Calculated properties

RPBE ΔSCF on r2SCAN+rVV10 geometries run on bare NiAl(110), C atom (bonded to 3 H and N; one of 8 alike) of intact adsorbed Zr(NMe2)4, coverage 1.08 per nm² (remark: not checked against measurements) finished: core-level C 1s binding-energy shift (relative to C bonded to 3 H and N in gaseous Zr(NMe2)4, a mean over 8 such atoms, after adding the adsorbate-free surface's work function) = -0.87 eV
HSE06-D3(BJ)//r2SCAN+rVV10 run on H-covered Si0.5Ge0.5(100) surface (2×1, 1 H on each dimer atom), etch step (*Si)Si(OH)3 + H2O(g) → *SiH + Si(OH)4(g) (H2O breaking the last Si-Si back bond; once the site has reacted with 2 H2O), at the Si that starts bonded to O at 1.63, O at 1.64, O at 1.64 and Si at 2.35 Å, whose 2.35 Å bond breaks, 1.22 nm² cell (remark: not checked against measurements; one random arrangement of the alloy) finished: adsorption energy ΔE_ads of the unreacted species (more negative = more strongly bound) = -0.41 eV
LC-ωPBE-D3(BJ)/SMD//B3LYP-D4 run on Cd-Te bond breaking by H3PO4(aq) in CdTe modeled as a Cd(OH)(H2O)2-TeH cluster, 3 further explicit waters, etchant at 1 mol/L, a path on which the metal first binds the new group (remark: this method missed its lab check; the change with temperature is unreliable; the metal has fewer neighbors than in many solids, so may react far more easily than its film; the metal may hold too few waters; ωB97M-V's barriers on metals are below measured ones) finished: common logarithm of the transition-state theory (TST) rate per bond per second in 1 molar etchant at 80 °C = 4.8, common logarithm of the transition-state theory (TST) rate per bond per second in 1 molar etchant at 160 °C = 6.7
r2SCAN with semicore states run on a-InZnO (In:Zn = 1:2), O atom (bonded to 2 In and 2 Zn at 1.99 to 2.34 Å), defect-free, quenched sample 7 (remark: such values missed their lab check; a learned potential made the glass) finished: ¹⁷O C_Q = 3.58 MHz
LAK on r2SCAN geometries run on a-InGaO (In:Ga = 2:1), O atom (bonded to 2 In and 1 Ga; to 3 In and 1 Ga without the defect; 2.61 Å from the defect) at interstitial H (charge -1; as a hydroxyl; nearest metals Ga at 2.4 Å, In at 2.5 Å, In at 2.7 Å, In at 2.7 Å and In at 2.8 Å) (remark: such values missed their lab check; a learned potential made the glass; metals trap two of the electrons, and in HSE06 such forms are almost never as stable as charge +1) finished: ¹⁷O C_Q = -3.11 MHz
BEEF-vdW on rev-vdW-DF2 geometries run on bare Ir(111) substrate, ordered monolayer of the amine C8H19N (R-NH2 → RNH2*, R = octyl) (remark: not checked against measurements; a thicker slab probably binds a little more strongly; a small difference, which magnifies errors) finished: grafting energy per additional molecule between grafting densities of 3.93 and 4.49 nm⁻² (negative = favourable) = -0.6 eV, grafting energy per additional molecule between grafting densities of 4.49 and 5.24 nm⁻² (negative = favourable) = -0.8 eV
r2SCAN run on zircon-type HfSiO4, Y dopant on a Hf site complexed with a vacancy on the O sublattice (YHf–VO), charge +1 (remark: such values missed their lab check) finished: initial-state chemical shift of the oxygen 1s binding energy for one atom 2.1 Å from the centre of the defect, referenced to the perfect lattice = 0.25 eV, initial-state O 1s BE shift vs. pristine bulk (one atom at 2.4 Å from the defect center, lower-valued of 2 distinct environments there) = -0.20 eV, mean O 1s BE shift vs. defect-free bulk in the initial-state approximation (2 atoms 2.4 Å from the defect centre, higher-valued of 2 groups at this distance) = -0.04 eV, initial-state chemical shift of the oxygen 1s binding energy for one atom 2.5 Å from the centre of the defect, referenced to the perfect lattice = -0.24 eV, initial-state chemical shift of the silicon 2p binding energy for one atom 3.0 Å from the centre of the defect, referenced to the perfect lattice = 0.10 eV, initial-state O 1s core-level binding energy shift relative to the pristine crystal, averaged over 2 atoms at 3.2 Å from the defect center (lower value of 2 inequivalent site types at that distance) = -0.08 eV
r2SCAN on HSE06 geometries run on wurtzite AlN, Os dopant on an Al site (OsAl), charge +3, spin 1, about C3v symmetry, nucleus: Os with 4 N at 1.86 to 1.90 Å, part of the defect and with the most spin finished: spin density integrated over the atom's Voronoi cell = 1.092 electrons
DD-r2SCAN run on C-type Y2O3, F dopant on an O site (FO), net spin 0 μB at charge +1 and 1 μB at charge 0 (remark: such values missed their lab check) finished: relaxation energy in charge state +1, from the equilibrium geometry of charge state 0 = 1.45 eV, electron–phonon coupling strength (Huang–Rhys factor) in charge state +1, from the geometry of charge state 0 = 38, effective phonon energy ħΩ in charge state +1, along the +1/0 configuration coordinate = 34 meV, effective phonon energy ħΩ in charge state 0, along the +1/0 configuration coordinate = 34 meV
harmonic transition-state theory on rev-vdW-DF2 run on the reaction CHOH* → CH* + OH* on Sc/Si-terminated ScSi(010) (axes c < a < b) (remark: this method missed its lab check on barriers) finished: log10(k_f/s⁻¹) at 200 °C = 12.2, log10(k_f/s⁻¹) at 300 °C = 12.4, log10(k_f/s⁻¹) at 400 °C = 12.5, log10 of the reverse rate constant in s⁻¹ at 300 °C, per site at unit coverages = -7.0
HSE06 run on interstitial C near the polar-face SiO2/4H-SiC interfaces, model 3, 0.6 Å into the amorphous SiO2 from interface 2, the C face, (000-1), of 4H-SiC against SiO2, bonded to 1 C + 1 O at charge +2, bonded to 1 C + 1 H + 2 Si at charge -2 (remark: one site in one model; shallow levels aren't counted; includes a wider rearrangement of the stack; the defect moves or rebonds away from this site) finished: stable charge state q at E_F = E_V (4H-SiC) = 2 e, defect charge state with the Fermi level at the conduction band edge of 4H-SiC = -1 e
rev-vdW-DF2 run on elementary step TiCl4(ads) + H(ads) → TiCl3(ads) + HCl(ads) on Al-terminated Al3Ti(110) at a precoverage of 17.1 H nm⁻², 1.4 nm² cell (remark: this method missed its lab check on clean surfaces' barriers; an adsorbed state may be short-lived; the barrier may be far too high, as the path may not begin at the reactant's lowest pose; the surface itself rearranges; the layer rearranges into a higher form than its reference, and a lower one may exist; the search may have missed a lower arrangement of the layer) finished: E_a relative to separately adsorbed reactants = 2.35 eV
G0W0@ωB97X-D3(BJ)//ωB97X-D3(BJ) run on gaseous Si(CF3)Cl2, name: dichloro(trifluoromethyl)silicon (remark: not checked against measurements) finished: BE of occupied level 1 (levels counted from the highest, degeneracies grouped) = 9.7 eV, BE of occupied level 2 (levels counted from the highest, degeneracies grouped) = 12.4 eV, BE of occupied level 3 (levels counted from the highest, degeneracies grouped) = 12.6 eV, BE of occupied level 4 (levels counted from the highest, degeneracies grouped) = 12.6 eV, BE of occupied level 5 (levels counted from the highest, degeneracies grouped) = 13.0 eV, BE of occupied level 6 (levels counted from the highest, degeneracies grouped) = 13.5 eV
r2SCAN+rVV10 run on Ga and Gd co-doped wurtzite AlN (4.17% and 4.17% of cation sites, respectively), stress-free, one quasi-random Al44Ga2Gd2N48 cell finished: mass density ρ = 3.740 g cm⁻³, ω_eff,⊥ of the polar phonons (⊥ c) = 649 cm-1, effective IR-active phonon frequency for E ∥ c = 594 cm-1
optB88-vdW//rev-vdW-DF2 run on reaction Al(N(CH3)2)3Cl* → Al(N(CH3)2)3* + Cl* on Al/Cu-terminated θ-CuAl2(101) (remark: the same calculation in rev-vdW-DF2 missed its lab check; the surface itself rearranges) finished: reaction barrier measured from the adsorbed reactant = 0.81 eV
optB88-vdW//rev-vdW-DF2 run on reaction Al(hfac)* → Al* + hfac* on Cu(111), hfac: hexafluoroacetylacetonate (remark: this method puts whole depositions too far uphill) finished: reaction energy E_rxn, non-interacting separate adsorbates = 2.09 eV
rev-vdW-DF2//r2SCAN+rVV10 run on InF3(01-12) surface, ligand transfer F* + Si(CH3)3(NMe2) → NMe2* + SiF(CH3)3, which hands NMe2 to a top In atom (originally bonded to 6 F), 1.17 nm² cell (remark: r2SCAN+rVV10 missed its lab check on barriers; a lower path may exist) finished: intrinsic barrier from the adsorbed state = 0.81 eV, E_TS − E_separated reactants = -0.09 eV, backward barrier from the adsorbed product state = 0.61 eV
r2SCAN+rVV10//rev-vdW-DF2 run on reaction Al(CH3CH(CH2)CH3)3* → Al(CH3CH(CH2)CH3)2* + CH3CH(CH2)CH3* on Al-terminated RuAl(100) precovered with 1.9 CH3CH(CH2)CH3 per nm², 1.61 nm² cell (remark: the same calculation in rev-vdW-DF2 missed its lab check on clean surfaces' barriers) finished: reaction barrier measured from the adsorbed reactant = 0.98 eV
rev-vdW-DF2 run on a single Ir adatom on Si(111), with one CH3 on each top Si atom, unreacted with the surface (remark: the same calculation in r2SCAN+rVV10 missed its lab check; may include a change of the surface itself; an atom lies within the surface) finished: binding energy relative to the free atom (positive = bound) = 5.74 eV
PBEsol run on α-cristobalite SiO2(101) surface with 4.9 single silanol groups per nm², band of the antisymmetric Mo-N stretch of N bonded to two C and Mo (mixed with the symmetric N-C stretch of CH3 bonded to N; rock of CH3 bonded to N; one mode per cell) at the reacting site after the step O-Mo(NMe2)3* → O-MoH(NMe2)2* + MeN=CH2 (earlier: Mo(NMe2)4 binds at O-H and loses NMe2 as HNMe2), 1.6 nm² cell (remark: not checked against measurements; the product may have lower forms; rough, from few k-points) finished: sum of the two in-plane components of the infrared intensity per cell = 5.8 km/mol
r2SCAN+rVV10//rev-vdW-DF2 run on the reaction Al(N(CH3)2)* → Al* + N(CH3)2* on Al/Rh-terminated RhAl(110) precovered with 5.9 P per nm², 1.01 nm² cell (remark: this method puts whole depositions too far uphill; the surface itself rearranges) finished: reaction energy E_rxn, non-interacting separate adsorbates = 1.07 eV
r2SCAN with a full core hole run on melt-quenched amorphous InGaZnO4 (quench rate 270 K/ps), O atom (neighbours Ga at 1.78 Å (which has 4 O), Ga at 1.79 Å (5 O)), defect-free, quenched sample 6, rearranged to a lower form, 1 eV broadening, energy scale calibrated to ZnO's measured peak (remark: not checked against measurements; a learned potential made the glass) finished: O K-edge σ_abs at peak 1 of 2 = 1.12 Mb, σ_peak (O K-edge, 2nd of 2 peaks) = 0.78 Mb
HISS run on V_GaH_3 complex near the Al2SiO5/GaN(0001) interface, 3.5 Å into the GaN from interface 1, the Ga face, (0001), of GaN against Al2SiO5 (remark: one site in one model; the defect moves or rebonds away from this site; includes a wider rearrangement of the stack; an unsure charge correction; its depth differs with its charge; not checked against measurements) finished: E_bind(3 H) referenced to free atoms, positive for binding, q = +4 for both initial and final states = 11.09 eV, E_bind(3 H) referenced to free atoms, positive for binding, q = +3 for both initial and final states = 10.34 eV, E_bind(3 H) referenced to free atoms, positive for binding, q = +2 for both initial and final states = 10.02 eV, binding energy relative to 3 atomic H (positive if bound), E_F = 0 at the GaN VBM = 14.16 eV
TASK on r2SCAN geometries run on B-doped In2O3 (Ia-3, 6.25% of In sites substituted, 1.9×10²¹ cm⁻³), periodic array of neutral dopants, site beside 6 O, at the undoped r2SCAN lattice, site symmetry 1, no spin-orbit coupling (remark: not checked against measurements; another form is close in energy, and other methods may prefer it) finished: calculated average in-gap impurity band energy relative to the VBM = 0.20 eV, calculated E_min − E_VBM for the impurity band in the gap = 0.04 eV, calculated in-gap impurity band maximum above the valence band edge = 0.33 eV, fractional occupation of the impurity band in the band gap = 100 %, projection of the in-gap impurity band onto the B atom = 0.0 %, proportion of the impurity-induced gap states on the boron atom's nearest neighbours = 60 %